| Formula | Space group | Theory | Result |
|---|---|---|---|
| Hf2TiFe3 | P4/mmm, No. 123 | r2SCAN | Ti-projected spin moment magnitude from a calculation with spin-orbit coupling 0.50 μB; total spin moment M_spin with spin–orbit coupling (SOC) 0.25 μB per formula unit |
| AgAu4In | C2/m | r2SCAN | mean ε2 over 800–2500 nm (interband only, no Drude term) 28 |
| UAl3C3 | P63/mmc | r2SCAN | 6d-projected local density of states at the Fermi level per eV per uranium atom 0.38; 5f-projected local density of states at the Fermi level per eV per uranium atom 0.61; 3p-projected local density of states at the Fermi level per eV per aluminum atom 0.019; 2p-projected local density of states at the Fermi level per eV per carbon atom 0.059 |
| Sr2FeHfO6 | Fm-3m, No. 225 | r²SCAN+U | L* value 29; CIELAB a* 4; yellowness (b*) -18; C* value in CIELAB color space 18 |
| Cu2MnSn3S8 | R-3m, No. 166 | r2SCAN | 3d-projected local density of states at the Fermi level per eV per copper atom 0.006; 3d-projected local density of states at the Fermi level per eV per manganese atom 0.029; 5s-projected local density of states at the Fermi level per eV per tin atom 0.002; 5p-projected local density of states at the Fermi level per eV per tin atom 0.00; 3p-projected local density of states at the Fermi level per eV per sulfur atom 0.008 |
| Fe2CoAl2B2 | Cmmm, No. 65 | r2SCAN | enthalpy of formation -0.38 eV atom⁻¹ |
| C18H10CrO5 | P-1, No. 2 | r²SCAN+rVV10 | electric field gradient V_zz at Cr 2.79 ×10²¹ V/m²; electric field gradient asymmetry η at the chromium nucleus 0.05; absolute value of the nuclear quadrupole coupling constant of chromium 10.1 MHz; Cr NQR frequency ν_NQR (highest line) 5.06 MHz |
| RbPb2NpCl8 | Pmmm, No. 47 | r²SCAN+rVV10 | electron effective mass along [100] 11 m0; electron effective mass along the b axis 29 m0 |